DFT results

Task: estimate the DFT (r2SCAN) result for the (010) surface of Sr2HfBiO6 (P21/c) (8.9 Å film).
Answer: average nearest-neighbor distance 2.120 Å, film thickness (nucleus to nucleus) 7.869 Å and smallest interatomic separation 1.908 Å

Q: What does DFT (r2SCAN) give for the (101) surface of Cu$_2$SiSe$_4$ (I$\bar{4}$2m) (14.2 Å slab)?
A: The average nearest-neighbor distance is 2.299 Å, the film thickness (nucleus to nucleus) is 13.33 Å and the smallest interatomic separation is 2.247 Å.

Task: estimate the DFT (r2SCAN) result for the (100) surface of NiRhP (P4/nmm) (3.5 Å slab).
Answer: average nearest-neighbor distance 2.225 Å, film thickness (nucleus to nucleus) 1.862 Å and smallest interatomic separation 2.194 Å

Task: estimate the DFT (r2SCAN) result for the (110) surface of PdIrHfSc (F$\bar{4}$3m) (6.9 Å slab).
Answer: average nearest-neighbor distance 2.734 Å, film thickness (nucleus to nucleus) 4.897 Å and smallest interatomic separation 2.626 Å